{"compound": "VGeO4", "space_group": "No. 65", "method": "MACE-MPA-0 (machine-learned potential)", "remark": "without LO-TO splitting", "maximum zone-center phonon frequency (no LO-TO splitting) [cm⁻¹]": 726}